r2SCAN+rVV10 gives Ge2 S2 Se4 Te1 in C2 (on the lattice of Sn2TeSe4S2) a mean distance to the nearest neighbour of 2.553 Å and a mean distance from the Ge site to its 6 nearest neighbours of 2.572 Å.
DFT-r2SCAN predicts that Si4GeSn3 in Pmm2 (+1.6% biaxial strain in the (010) plane, other dimensions held) has a mean distance to the nearest neighbour of 2.515 Å, a shortest distance from Si to its first shell of neighbours of 2.440 Å and a longest distance from Si to its first shell of neighbours of 2.620 Å.
DFT-r2SCAN gives Ga2AlBN4 in P-42m (+1.5% shear strain between [100] and [001]) a mean distance to the nearest neighbour of 1.744 Å, a shortest distance from B to its first shell of neighbours of 1.638 Å and a longest distance from B to its first shell of neighbours of 1.654 Å.
DFT-r2SCAN gives Ag (+1.6% uniaxial strain along [111], other dimensions held) a mean distance to the nearest neighbour of 2.902 Å, a shortest distance from Ag to its first shell of neighbours of 2.902 Å and a longest distance from Ag to its first shell of neighbours of 2.933 Å.
DFT-r2SCAN gives CoAl4 in I4/mmm (+1.12% shear strain between [110] and [001]) a mean distance to the nearest neighbour of 2.569 Å, a shortest distance from Al to its first shell of neighbours of 2.445 Å and a longest distance from Al to its first shell of neighbours of 2.977 Å.
DFT-r2SCAN gives Br4 Rb2 Se1 in I4/mmm (+2% biaxial strain in the (110) plane, other dimensions held) a mean distance to the nearest neighbour of 2.896 Å, a shortest distance from Se to its first shell of neighbours of 2.622 Å and a longest distance from Se to its first shell of neighbours of 2.623 Å.
DFT-r2SCAN predicts that Al3 As2 Ga1 N2 in P3m1 (on the lattice of GaAl3N2P2) has a mean distance to the nearest neighbour of 2.062 Å and a mean distance from the As site to its 4 nearest neighbours of 2.316 Å.
DFT-HSE06 predicts that Ga2 O7 Si2 in Fd3̄m (on the lattice of In2Si2O7) has a mean distance to the nearest neighbour of 1.871 Å and a mean distance from the Ga site to its 2 nearest neighbours of 2.038 Å.
DFT-r2SCAN predicts that Ba4Se2BrCl3 in Cm (on the lattice of Sr4Se2BrCl3) has a mean distance to the nearest neighbour of 3.022 Å and a mean distance from the Ba site to its 6 nearest neighbours of 3.117 Å.
r2SCAN+rVV10 gives Mo1 S6 Zr2 in C2/m (remark: doubtful: the cells may be in different spin or electronic states, so their differences needn't come from the stated change) a mean distance to the nearest neighbour of 2.501 Å and a mean distance from the Mo site to its 6 nearest neighbours of 2.469 Å.
DFT-r2SCAN predicts that Cu1 F1 Se1 Sr1 in P4/nmm (on the lattice of SrCuSF) has a mean distance to the nearest neighbour of 2.450 Å and a mean distance from the Se site to its 4 nearest neighbours of 2.470 Å.
r2SCAN+rVV10 gives Ca2Ge4AsP3 in Pm (+4.5% shear strain between [010] and [001]) a mean distance to the nearest neighbour of 2.557 Å, a shortest distance from Ca to its first shell of neighbours of 2.821 Å and a longest distance from Ca to its first shell of neighbours of 3.016 Å.
DFT-r2SCAN gives In2Ga3As5 in I-4m2 (on the lattice of In2Ga3Sb5) a mean distance to the nearest neighbour of 2.717 Å and a mean distance from the As site to its 4 nearest neighbours of 2.731 Å.
DFT-r2SCAN gives Mn2P in I4/mcm (+3.6% shear strain between [001] and [110]) a mean distance to the nearest neighbour of 2.240 Å, a shortest distance from P to its first shell of neighbours of 2.235 Å and a longest distance from P to its first shell of neighbours of 2.404 Å.
DFT-r2SCAN predicts that BaLi2AlS4 in I222 (on the lattice of BaAg2AlS4) has a mean distance to the nearest neighbour of 2.447 Å and a mean distance from the Li site to its 4 nearest neighbours of 2.572 Å.
DFT-r2SCAN gives Be1 H2 in I4̄2d (-3.6% uniaxial strain along [100], other dimensions held) a mean distance to the nearest neighbour of 1.421 Å, a shortest distance from H to its first shell of neighbours of 1.419 Å and a longest distance from H to its first shell of neighbours of 1.426 Å.
DFT-r2SCAN predicts that Br4 H2 K1 Tl1 in I422 (on the lattice of KTlH2Cl4) has a mean distance to the nearest neighbour of 2.077 Å and a mean distance from the Br site to its first shell of neighbours of 1.682 Å.
DFT-PBEsol gives Ba1 Co2 Ge2 in I4/mmm (on the lattice of CaCo2Ge2) a mean distance to the nearest neighbour of 2.432 Å and a mean distance from the Ba site to its 16 nearest neighbours of 3.162 Å.
DFT-r2SCAN gives Cu1 Li1 Ti4 in Cmmm (on the lattice of Zr4LiCu) a mean distance to the nearest neighbour of 2.930 Å and a mean distance from the Ti site to its first shell of neighbours of 3.078 Å.
DFT-r2SCAN gives Al2 As2 In1 P1 in P3m1 (+2% uniaxial strain along [0001], other dimensions held) a mean distance to the nearest neighbour of 2.466 Å, a shortest distance from In to its first shell of neighbours of 2.579 Å and a longest distance from In to its first shell of neighbours of 2.668 Å.
DFT-r2SCAN predicts that Mo1 Pt5 in Cmmm (on the lattice of FePt5) has a mean distance to the nearest neighbour of 2.710 Å and a mean distance from the Mo site to its 12 nearest neighbours of 2.736 Å.
DFT-r2SCAN predicts that Fe1 O1 Sc3 in Pm3̄m (-1.5% biaxial strain in the (111) plane, other dimensions held) has a mean distance to the nearest neighbour of 2.330 Å, a shortest distance from O to its first shell of neighbours of 2.154 Å and a longest distance from O to its first shell of neighbours of 2.154 Å.
DFT-r2SCAN gives Cr2 Fe1 S4 in C2/m (-2.4% biaxial strain in the (001) plane, other dimensions held) a mean distance to the nearest neighbour of 2.223 Å, a shortest distance from S to its first shell of neighbours of 2.212 Å and a longest distance from S to its first shell of neighbours of 2.403 Å.
DFT-PBEsol predicts that Co1 Fe1 Si1 Ti1 in F4̄3m (on the lattice of CrFeCoSi) has a mean distance to the nearest neighbour of 2.401 Å and a mean distance from the Ti site to its 8 nearest neighbours of 2.401 Å.
rVV10 predicts that Ti3STe5 in P3m1 (on the lattice of Hf3STe5) has a mean distance to the nearest neighbour of 2.770 Å and a mean distance from the Ti site to its first shell of neighbours of 2.769 Å.
r2SCAN+D3(BJ) predicts that S1 Se5 Sn3 in R3 (+2.4% shear strain between [1-100] and [11-20]) has a mean distance to the nearest neighbour of 2.646 Å, a shortest distance from Se to its first shell of neighbours of 2.678 Å and a longest distance from Se to its first shell of neighbours of 2.733 Å.
DFT-r2SCAN predicts that LaSc3N4 in P-6m2 (on the lattice of YSc3N4) has a mean distance to the nearest neighbour of 2.143 Å and a mean distance from the La site to its 5 nearest neighbours of 2.316 Å.
DFT-r2SCAN predicts that wurtzite CdSe in P6₃mc (+1% biaxial strain in the (10-10) plane, other dimensions held) has a mean distance to the nearest neighbour of 2.670 Å, a shortest distance from Cd to its first shell of neighbours of 2.670 Å and a longest distance from Cd to its first shell of neighbours of 2.680 Å.
DFT-r2SCAN predicts that Si5 Sn1 in I4̄m2 (+3.6% uniaxial strain along [110], other dimensions held) has a mean distance to the nearest neighbour of 2.438 Å, a shortest distance from Sn to its first shell of neighbours of 2.576 Å and a longest distance from Sn to its first shell of neighbours of 2.576 Å.
r2SCAN+D3(BJ) predicts that Al2 S3 in C2/m (on the lattice of Ga2S3) has a mean distance to the nearest neighbour of 2.218 Å and a mean distance from the Al site to its 4 nearest neighbours of 2.261 Å.
DFT-r2SCAN predicts that Sr2SeH2 in I4/mmm (+2.25% shear strain between [110] and [001]) has a mean distance to the nearest neighbour of 2.611 Å, a shortest distance from Se to its first shell of neighbours of 3.269 Å and a longest distance from Se to its first shell of neighbours of 3.376 Å.
DFT-r2SCAN gives Ir1 Li1 Se2 in R3̄m (+3% biaxial strain in the (11-20) plane, other dimensions held) a mean distance to the nearest neighbour of 2.618 Å, a shortest distance from Li to its first shell of neighbours of 2.875 Å and a longest distance from Li to its first shell of neighbours of 2.933 Å.